Simulation summary

InBaF3 in Pm-3m, on the lattice of LiBaF3 / DFT-PBEsol / calculated bandgap: 0.0 eV
L12 TiZn3 in Pm-3m, +2% uniaxial strain along [110], other dimensions held / DFT (LDA) / density of states within about 0.2 eV of the Fermi energy: 0.770 states/eV per atom / average Fermi velocity: 3.520 10⁵ m/s / strain-induced change in total energy: 3.327 meV/atom / axial stress under uniaxial loading (tensile positive): 4.051 GPa
MnTiCl6, 2D sheet, +2.4% biaxial strain in its plane / DFT (r2SCAN) / ionization potential (IP): 6.9 eV
ordered Hf0.5Zr0.5O2 in Pmmn / DFT-PBE / average volume per atom: 11 Å³/atom
beta-NaS in P63/mmc, +3% biaxial strain in the (0001) plane, other dimensions held / DFT (r2SCAN) (remark: doubtful) / orientationally averaged effective hole mass (harmonic average): 1.086 m0
ordered PbZr0.5Ti0.5O3 in P4mm, at 2.5 GPa / hybrid DFT (HSE06) / calculated minimum vertical band gap: 3.333 eV
NiFe in R-3m / LAK (remark: doubtful: it includes the strain energy of another functional's geometry) / ΔE (vs. C2/m phase): 69.94 meV/atom
InGa2Sb3 in I-4m2, +1.2% biaxial strain in the (100) plane / PET-OMAD-S+D3(BJ) (machine-learned potential) / strain-induced change in total energy: 2.514 meV/atom / average in-plane stress (σxx + σyy)/2 (tensile > 0): 1.128 GPa